Computed values

Q: What does DFT-r2SCAN give for MoCu2Al [P2/m] (on the lattice of TiCu2Al)?
A: The avg. NN distance rNN is 2.607 Å and the mean bond length between the Mo site and its 12 nearest neighbours is 2.705 Å.

Task: estimate the WC result for BaPbSe2 [R-3m].
Answer: computed band gap 1.45 eV

Q: What does DFT-PBEsol give for Pt3Al [I4/mcm]?
A: The density of electronic states g(E) within roughly 0.4 eV on either side of the Fermi level is 0.518 states/eV per atom.

Q: What does MACE-MPA-0 (machine-learned potential) give for Au2PdSn [I-4m2]?
A: The frequency of the lowest Γ-point optical mode (negative values denote imaginary frequencies) is 60.41 1/cm.